## beta-trisilicon tetranitride, silver interstitial (Ag_i), charge 0, spin 1/2, about C3h symmetry, nucleus: N with 3 Si at 1.75 to 1.77 Å and 1 Ag at 2.53 Å, 2.53 Å from the atom with the most spin, mean of 3 alike
DD-PBE0 on HSE06 geometries results
isotropic ¹⁴N hyperfine coupling a: 14.0 MHz
axial ¹⁴N hyperfine coupling b (A∥ = a + 2b): 2.99 MHz
quadrupole coupling eQVzz/h of ¹⁴N: -2.09 MHz
net spin on the atom (in its Voronoi cell): 0.062 electrons

## wurtzite aluminium nitride [P63mc, No. 186], hafnium–sulfur defect pair (Hf_Al–S_N), charge +1, spin 1/2, about Cs symmetry, nucleus: N with 4 Al at 1.96 to 1.98 Å and 1 Hf at 2.40 Å, 2.4 Å from the atom with the most spin
r²SCAN on HSE06 geometries results
remark: in a test radical the isotropic part was over 25% off the all-electron value
isotropic ¹⁴N hyperfine coupling a: 0.23 MHz
axial ¹⁴N hyperfine coupling b (A∥ = a + 2b): 0.96 MHz

## wurtzite GaN [P63mc], F on N's site next to Mg on Ga's site, charge 0, spin 1/2, about C1 symmetry, nucleus: N with 4 Ga at 1.93 to 1.95 Å, 1.95 Å from the atom with the most spin
HSE06 results
remark: this charge is never the stable one
isotropic ¹⁴N hyperfine coupling a: 33.9 MHz
axial ¹⁴N hyperfine coupling b (A∥ = a + 2b): 3.54 MHz
quadrupole coupling eQVzz/h of ¹⁴N: -0.09 MHz
net spin on the atom (in its Voronoi cell): 0.079 electrons
net s spin on the atom (in its PAW sphere): 0.011 electrons
net p spin on the atom (in its PAW sphere): 0.046 electrons

## zincblende boron nitride, copper incorporated on the boron sublattice, charge 0, spin 1, about C2v symmetry, nucleus: N with 3 B at 1.53 to 1.54 Å and 1 Cu at 1.82 Å, 1.82 Å from the atom with the most spin, mean of 2 alike
DD-PBE0 on HSE06 geometries results
isotropic ¹⁴N hyperfine coupling a: 11.2 MHz
axial ¹⁴N hyperfine coupling b (A∥ = a + 2b): 9.04 MHz
quadrupole coupling eQVzz/h of ¹⁴N: 0.88 MHz
net spin on the atom (in its Voronoi cell): 0.315 electrons